[DFT (r2SCAN)] PdPtCu6 [P4/mmm]: imaginary part of the interband dielectric function at 0.5 eV = 14, imaginary part of the interband dielectric function at 0.75 eV = 12, imaginary part of the interband dielectric function at 1 eV = 22, imaginary part of the interband dielectric function at 1.25 eV = 27, imaginary part of the interband dielectric function at 1.5 eV = 25, imaginary part of the interband dielectric function at 2 eV = 16
[DFT (r2SCAN)] IrAu2Zn8 [Immm]: imaginary part of the interband dielectric function at 0.5 eV = 84, imaginary part of the interband dielectric function at 0.75 eV = 54, imaginary part of the interband dielectric function at 1 eV = 40, imaginary part of the interband dielectric function at 1.25 eV = 31, imaginary part of the interband dielectric function at 1.5 eV = 24, imaginary part of the interband dielectric function at 2 eV = 16
[DFT (r2SCAN)] V11Ru [Immm]: imaginary part of the interband dielectric function at 3 eV = 24, imaginary part of the interband dielectric function at 5 eV = 10
[DFT (r2SCAN)] Ni8As [I4/mmm]: imaginary part of the interband dielectric function at 0.5 eV = 105, imaginary part of the interband dielectric function at 0.75 eV = 65, imaginary part of the interband dielectric function at 1 eV = 48, imaginary part of the interband dielectric function at 1.25 eV = 41, imaginary part of the interband dielectric function at 1.5 eV = 34, imaginary part of the interband dielectric function at 2 eV = 21
[DFT (r2SCAN)] SnPd5As [P4/mmm]: imaginary part of the interband dielectric function at 3 eV = 10, imaginary part of the interband dielectric function at 5 eV = 6.2
[DFT (r2SCAN)] GaCa2N [Cmcm]: imaginary part of the interband dielectric function at 3 eV = 8.4, imaginary part of the interband dielectric function at 5 eV = 5.3
[DFT (r2SCAN)] Al2La6CO [Fm-3m]: imaginary part of the interband dielectric function at 0.5 eV = 3.4, imaginary part of the interband dielectric function at 0.75 eV = 19, imaginary part of the interband dielectric function at 1 eV = 21, imaginary part of the interband dielectric function at 1.25 eV = 28, imaginary part of the interband dielectric function at 1.5 eV = 36, imaginary part of the interband dielectric function at 2 eV = 17
[DFT (r2SCAN)] Pt5ScSb [P4/mmm]: imaginary part of the interband dielectric function at 0.5 eV = 29, imaginary part of the interband dielectric function at 0.75 eV = 38, imaginary part of the interband dielectric function at 1 eV = 26, imaginary part of the interband dielectric function at 1.25 eV = 34, imaginary part of the interband dielectric function at 1.5 eV = 46, imaginary part of the interband dielectric function at 2 eV = 45
[DFT (r2SCAN)] AlAg2Mg2 [C2/c]: imaginary part of the interband dielectric function at 0.5 eV = 46, imaginary part of the interband dielectric function at 0.75 eV = 27, imaginary part of the interband dielectric function at 1 eV = 25, imaginary part of the interband dielectric function at 1.25 eV = 24, imaginary part of the interband dielectric function at 1.5 eV = 25, imaginary part of the interband dielectric function at 2 eV = 29
[DFT (r2SCAN)] In9Cu2Y3 [Immm]: imaginary part of the interband dielectric function at 0.5 eV = 65, imaginary part of the interband dielectric function at 0.75 eV = 52, imaginary part of the interband dielectric function at 1 eV = 44, imaginary part of the interband dielectric function at 1.25 eV = 36, imaginary part of the interband dielectric function at 1.5 eV = 34, imaginary part of the interband dielectric function at 2 eV = 25
[DFT (r2SCAN)] ZnAu4 [I4/m]: imaginary part of the interband dielectric function at 0.5 eV = 61, imaginary part of the interband dielectric function at 0.75 eV = 20, imaginary part of the interband dielectric function at 1 eV = 10, imaginary part of the interband dielectric function at 1.25 eV = 4.6, imaginary part of the interband dielectric function at 1.5 eV = 2.4, imaginary part of the interband dielectric function at 2 eV = 2.0
[DFT (r2SCAN)] barium bismuthate [R-3]: imaginary part of the interband dielectric function at 3 eV = 0.92, imaginary part of the interband dielectric function at 5 eV = 3.4
[DFT (r2SCAN)] Ti3PtN [R-3c]: imaginary part of the interband dielectric function at 3 eV = 16, imaginary part of the interband dielectric function at 5 eV = 10
[DFT (r2SCAN)] LaYAgAu [Amm2]: imaginary part of the interband dielectric function at 3 eV = 6.7, imaginary part of the interband dielectric function at 5 eV = 5.4
[DFT (r2SCAN)] Zn3Ni3Ge [R-3m]: imaginary part of the interband dielectric function at 0.5 eV = 99, imaginary part of the interband dielectric function at 0.75 eV = 51, imaginary part of the interband dielectric function at 1 eV = 24, imaginary part of the interband dielectric function at 1.25 eV = 16, imaginary part of the interband dielectric function at 1.5 eV = 14, imaginary part of the interband dielectric function at 2 eV = 12
[DFT (r2SCAN)] Sc6CuIn2 [P-62m]: imaginary part of the interband dielectric function at 0.5 eV = 25, imaginary part of the interband dielectric function at 0.75 eV = 21, imaginary part of the interband dielectric function at 1 eV = 26, imaginary part of the interband dielectric function at 1.25 eV = 24, imaginary part of the interband dielectric function at 1.5 eV = 22, imaginary part of the interband dielectric function at 2 eV = 14
[DFT (r2SCAN)] HfAgZn [P4/nmm]: imaginary part of the interband dielectric function at 3 eV = 12, imaginary part of the interband dielectric function at 5 eV = 9.9
[r2SCAN+U] PaMnGe2O8 [I-4m2]: imaginary part of the interband dielectric function at 3 eV = 0.24, imaginary part of the interband dielectric function at 5 eV = 4.9
[DFT (r2SCAN)] Hf4PdZn3 [P4/mmm]: imaginary part of the interband dielectric function at 0.5 eV = 41, imaginary part of the interband dielectric function at 0.75 eV = 35, imaginary part of the interband dielectric function at 1 eV = 45, imaginary part of the interband dielectric function at 1.25 eV = 32, imaginary part of the interband dielectric function at 1.5 eV = 27, imaginary part of the interband dielectric function at 2 eV = 22
[DFT (r2SCAN)] Ir3Se8 [R-3]: imaginary part of the interband dielectric function at 0.5 eV = 3.2, imaginary part of the interband dielectric function at 0.75 eV = 3.1, imaginary part of the interband dielectric function at 1 eV = 7.3, imaginary part of the interband dielectric function at 1.25 eV = 6.1, imaginary part of the interband dielectric function at 1.5 eV = 6.1, imaginary part of the interband dielectric function at 2 eV = 10
[DFT (r2SCAN)] Ga2IrY [Cmcm]: imaginary part of the interband dielectric function at 0.5 eV = 32, imaginary part of the interband dielectric function at 0.75 eV = 28, imaginary part of the interband dielectric function at 1 eV = 25, imaginary part of the interband dielectric function at 1.25 eV = 24, imaginary part of the interband dielectric function at 1.5 eV = 19, imaginary part of the interband dielectric function at 2 eV = 20
[DFT (r2SCAN)] Ga3AuAg4Ba2 [P-4m2]: imaginary part of the interband dielectric function at 3 eV = 4.8, imaginary part of the interband dielectric function at 5 eV = 5.0
[DFT (r2SCAN)] Ga3Au2La3 [Cmcm]: imaginary part of the interband dielectric function at 3 eV = 8.2, imaginary part of the interband dielectric function at 5 eV = 8.8
[DFT (r2SCAN)] Bi2Sc4O [I4/mmm]: imaginary part of the interband dielectric function at 0.5 eV = 44, imaginary part of the interband dielectric function at 0.75 eV = 39, imaginary part of the interband dielectric function at 1 eV = 19, imaginary part of the interband dielectric function at 1.25 eV = 15, imaginary part of the interband dielectric function at 1.5 eV = 13, imaginary part of the interband dielectric function at 2 eV = 7.8
[r2SCAN+rVV10] HgKSb [P63/mmc]: imaginary part of the interband dielectric function at 3 eV = 15, imaginary part of the interband dielectric function at 5 eV = 3.3
[DFT (r2SCAN)] Nb6Mn5Ru [Immm]: imaginary part of the interband dielectric function at 0.5 eV = 13, imaginary part of the interband dielectric function at 0.75 eV = 15, imaginary part of the interband dielectric function at 1 eV = 23, imaginary part of the interband dielectric function at 1.25 eV = 26, imaginary part of the interband dielectric function at 1.5 eV = 33, imaginary part of the interband dielectric function at 2 eV = 47
[DFT (r2SCAN)] Rh3Mg2Sb2 [R3m]: imaginary part of the interband dielectric function at 3 eV = 8.4, imaginary part of the interband dielectric function at 5 eV = 7.2
[DFT (r2SCAN)] Ag2Hf [I4/mmm]: imaginary part of the interband dielectric function at 3 eV = 10, imaginary part of the interband dielectric function at 5 eV = 9.3
[r2SCAN+rVV10] Y3Sr2Te6 [C2/m]: imaginary part of the interband dielectric function at 0.5 eV = 0.06, imaginary part of the interband dielectric function at 0.75 eV = 0.02, imaginary part of the interband dielectric function at 1 eV = 0.01, imaginary part of the interband dielectric function at 1.25 eV = 0.05, imaginary part of the interband dielectric function at 1.5 eV = 0.10, imaginary part of the interband dielectric function at 2 eV = 0.35
[DFT (r2SCAN)] SrMg2Zn2 [C2/m]: imaginary part of the interband dielectric function at 0.5 eV = 59, imaginary part of the interband dielectric function at 0.75 eV = 38, imaginary part of the interband dielectric function at 1 eV = 27, imaginary part of the interband dielectric function at 1.25 eV = 17, imaginary part of the interband dielectric function at 1.5 eV = 14, imaginary part of the interband dielectric function at 2 eV = 12
[DFT (r2SCAN)] Al8Fe4Lu [I4/mmm]: imaginary part of the interband dielectric function at 0.5 eV = 57, imaginary part of the interband dielectric function at 0.75 eV = 37, imaginary part of the interband dielectric function at 1 eV = 31, imaginary part of the interband dielectric function at 1.25 eV = 30, imaginary part of the interband dielectric function at 1.5 eV = 21, imaginary part of the interband dielectric function at 2 eV = 17
[DFT (r2SCAN)] In3Pt2Pd7 [Fmmm]: imaginary part of the interband dielectric function at 0.5 eV = 38, imaginary part of the interband dielectric function at 0.75 eV = 26, imaginary part of the interband dielectric function at 1 eV = 27, imaginary part of the interband dielectric function at 1.25 eV = 32, imaginary part of the interband dielectric function at 1.5 eV = 29, imaginary part of the interband dielectric function at 2 eV = 21